Computed values

formula  symmetry  case  functional  computed minimum direct energy gap [eV]
monoclinic Rb4Si2GeCS2  Cm, monoclinic  +2.4% uniaxial strain along [100], other dimensions held  HSE06@PBE  1.646
hexagonal AlB5N6  P-62m, hexagonal  +1.5% uniaxial strain along [1-100]  HSE06@PBE  5.204